DFT results

* hexagonal NbTe<sub>2</sub> [P6<sub>3</sub>/mmc, No. 194]: r2SCAN+rVV10 (remark: the magnetic order is undecided) largest atomic magnetic moment 0.62 μB, saturation magnetization 0.12 T, absolute spin polarisation at the Fermi level 32 %, E(lowest non-FM order) − E(FM) 1 meV per magnetic atom
* monoclinic Sm<sub>3</sub>AlO<sub>6</sub> [P2<sub>1</sub>/c, No. 14]: HSE06 (remark: 4f levels left out) calculated VBM–CBM gap 5.93 eV
* trigonal Al<sub>2</sub>CS [P-3m1, No. 164], B atom occupying a C lattice site: the study of a defect (r2SCAN+rVV10, against HSE06's band edges) defect formation energy for a midgap Fermi level, minimized over the allowed atomic chemical potentials 1.35 eV
* Sb4SiSe4S4 [F-43m]: r2SCAN+U ΔH<sub>f</sub> -0.36 eV per atom